| formula | theory | remark | result |
|---|---|---|---|
| Si(111)–Gd5Si3 interface | r2SCAN with HSE06 band edges | 4f levels left out | electron barrier 0.27 eV; hole barrier 0.85 eV |
| crystalline Hf3AlN4 electrode on a-ZrO2, interfacial oxygen 7 nm⁻² | DFT (r2SCAN) | a learned potential made the glass | work function of the parted electrode 5.544 eV |
| BaO2(001) (I4/mmm) covered by La3TaO7(100) (Cmcm) | r2SCAN+rVV10 with HSE06 band edges | - | valence offset (film less substrate) 0.23 eV; conduction offset (film less substrate) 1.30 eV |
| film of PrAlO3(01-12) (R-3c) on CaWO4(001) (I41/a) | r2SCAN+rVV10 | - | shortest distance across 2.22 Å |
| Nb5Si3(101) (I4/mcm) on top of Ta3N5(001) (Cmcm) | r2SCAN+rVV10 with HSE06 band edges | this method failed a lab check: a barrier's change between two metals on one substrate | electron barrier 0.28 eV; hole barrier 1.96 eV |
| film of SrPd2(110) (Fd-3m) on CeO2(110) (Fm-3m) | r2SCAN+rVV10 | this method failed a lab check: work of separation | work of separation 1.87 J/m² |
| InGaP2(001)–VRh interface | r2SCAN with HSE06 band edges | this method failed its lab check | electron barrier 0.56 eV; hole barrier 1.18 eV |
| film of HfO2(101) (P42/nmc) on Bi2Se3(0001) (R-3m) | r2SCAN+rVV10 | - | work of separation 0.32 J/m²; shortest distance across 2.95 Å; interface dipole 0.06 eV |